{"formula": "HfZrO₄", "sg": "Pban, orthorhombic", "xc": "PBE", "calculated smallest direct gap [eV]": 4.330}
{"formula": "Ge₃Si", "sg": "P-4m2, tetragonal", "case": "shear strain of +3% between the [100] and [001] directions", "xc": "GFN1-xTB (tight binding)", "remark": "doubtful: the gap is so narrow that the bands may be crossed or inverted", "calculated smallest direct gap [eV]": 0.260}
{"formula": "SnGeSi2O8", "sg": "P1", "case": "+3% biaxial strain in the (001) plane", "xc": "PBE", "calculated smallest direct gap [eV]": 2.896}
{"formula": "Ba4HfZr3O12", "sg": "Im-3m", "case": "+2% biaxial strain in the (001) plane", "xc": "HSE06@PBE", "calculated smallest direct gap [eV]": 5.053}
{"formula": "Sb₂Se₂Te", "case": "isolated sheet, isotropic in-plane strain of -0.8%", "xc": "HSE06@PBE", "calculated smallest direct gap [eV]": 1.241}
{"formula": "SiGe", "sg": "R-3m", "case": "+2% uniaxial strain along [11-20]", "xc": "GLLB-SC", "calculated smallest direct gap [eV]": 0.938}
{"formula": "AgHF₂", "sg": "R-3m, rhombohedral", "xc": "GW (G0W0 from PBE)", "calculated smallest direct gap [eV]": 4.561}
{"formula": "argutite (GeO₂)", "case": "biaxial ε∥ = +2.4%, (001) plane", "experiment": "unstrained GeO2 (rutile, P42/mnm): band gap 4.68 eV", "xc": "HSE06@PBE", "calculated smallest direct gap [eV]": 3.204}
{"formula": "OsSeTe", "sg": "Pmn21", "xc": "HSE06@PBE", "calculated smallest direct gap [eV]": 1.534}
{"formula": "Al₂PAs", "sg": "R3m, rhombohedral", "case": "under biaxial strain of +2.4% in the (0001) plane, other dimensions fixed", "xc": "HSE06@PBE", "calculated smallest direct gap [eV]": 2.633}
{"formula": "Li₂TaNbO₆", "sg": "R3, rhombohedral", "case": "under uniaxial strain of +3% in the [0001] direction", "xc": "HSE06@PBE", "calculated smallest direct gap [eV]": 5.451}
{"formula": "CdZnTe₂", "sg": "P-4m2, tetragonal", "xc": "GW (G0W0 from PBE)", "calculated smallest direct gap [eV]": 1.651}